First-principles data

According to DFT-PBEsol, Pb6STe2Se3 (C2/m, no. 12) (remark: doubtful) has a mean electron mass of 0.12 m_e.

At the DFT-r2SCAN level, a Ge-for-In substitution (site 2 of 3) in In5AlP6 (Pmm2, no. 25) (1 in 10) shows a lattice constant a of 4.113 Å, a lattice constant b of 12.38 Å, a lattice constant c of 5.786 Å, a mean distance from the doped site to its 4 nearest neighbours of 2.440 Å and a change in volume per atom of -0.770 %.

At the N12-SX level, a 2D sheet of Si2Te shows a calculated widest gap near the Fermi level of 0.402 eV and a calculated gap between filled and empty levels of 0.402 eV.

According to DFT (LDA), the (101) surface of RhPdBi4 (P4/mmm) (3.9 Å film) (remark: doubtful: the k-mesh, or the interpolation on it, may be too coarse) has a density of states within about 0.2 eV of the Fermi level of 0.528 states/eV per atom.

At the r2SCAN+D3(BJ) level, TiSn3S8 (P-3m1) shows a lattice constant a of 3.603 Å and a lattice constant c of 23.53 Å.

According to rVV10, a 2D sheet of Hf3Zr2S2Se8 (Cm, no. 8) (1 layer) has a hole mass (harmonic mean over directions) of 0.192 m_e.

At the DFT-r2SCAN level, Se substituting for As (site 2 of 3) in Ga4Al2PAs5 (R3) (1 in 20) shows a lattice constant a of 6.900 Å, a lattice constant c of 19.65 Å, a mean distance from the doped site to its 4 nearest neighbours of 2.561 Å and a change in volume per atom of 0.631 %.

According to DFT (LDA), the (100) surface of VRuNiGa (I-4m2) (7.6 Å film) has a work function of 4.92 eV.

According to mBEEF, a (10-10) thin film of Co3AuSn2 (about 11 Å thick (on the ordered crystal's own axes), with Bi for the outermost Sn) has a net moment of 0.71 μB/atom.

According to PET-OMAD-S (machine-learned potential), Y2Pd2Au (P4/mbm, no. 127) has an elastic constant C44 of 39.60 GPa, a Poisson's ratio (Hill average) of 0.354, a longitudinal speed of sound in a polycrystal of 3.840 km/s, a transverse speed of sound in a polycrystal of 1.827 km/s and an elastic Debye temperature of 224.2 K.

At the LAK level, NaLiRa2Ag2As4 (C222, no. 21) (remark: doubtful: it includes the strain energy of another functional's geometry) shows an energy of formation of -0.63 eV/atom.

According to PET-MAD-S 1.6 (machine-learned potential), BaSr2Ca4 (P3m1, no. 156) has an energy of formation of 0.04 eV/atom.

According to r2SCAN+D3(BJ), a (010)-oriented ordered Mg0.75Zn0.25O surface (Cm, no. 8) (8.2 Å film) has an ionization energy of 5.72 eV.

At the DFT-r2SCAN level, a Ga-for-Al substitution in Zr5Al3N (P6_3/mcm, no. 193) (1 in 12) shows a density of states within about 0.4 eV of the Fermi level of 0.646 states/eV per atom.

At the DFT-r2SCAN level, Y3ScIn4 (P4/mmm) shows a density of states within about 0.4 eV of the Fermi level of 0.599 states/eV per atom.

At the DFT-HSE06 level, Sc3PdNi2 (P4/mmm, no. 123) shows a density of states within about 0.4 eV of the Fermi level of 0.516 states/eV per atom.

According to DFT-r2SCAN, a (001)-oriented Hf8Al surface (I4/mmm, no. 139) (6.4 Å film) has a work function of 3.83 eV.

According to DFT-PBEsol, CoPd5HfGe4 (Amm2) has an energy of formation of -0.54 eV/atom.

At the rSCAN level, neutral interstitial Li in SrBiO3 (R3, no. 146) (30-atom cell) shows a net spin moment of the cell of 1 μB and a largest spin moment on one atom of 0.134 μB.

At the DFT-HSE06 level, the (010) surface of PbSn5Te6 (C2/m) (20.1 Å film) shows a calculated smallest direct gap of 0.425 eV.

At the PET-OMAD-S (machine-learned potential) level, a neutral Mg-on-Cu antisite in MgScCuZn (F-43m, no. 216) (32-atom cell, from the pure elements) shows a defect formation energy of 0.65 eV.

At the DFT-PBEsol level, a neutral In-on-Cr antisite in InCrO3 (R-3, no. 148) (40-atom cell) shows a net spin moment of the cell of 21 μB and a largest spin moment on one atom of 2.519 μB.

According to DFT (LDA), a (001)-oriented CrAl12 surface (Im-3, no. 204) (3.7 Å film) has a density of states within about 0.2 eV of the Fermi level of 0.659 states/eV per atom, a spin polarisation near the Fermi level of -27.36 % and a largest spin moment on one atom of 2.735 μB.

According to DFT-PBEsol, a vanadium-for-Ti substitution (site 1 of 3) in Ti5Sn2 (C2/m, no. 12) (1 in 20) has a substitution energy of 0.44 eV.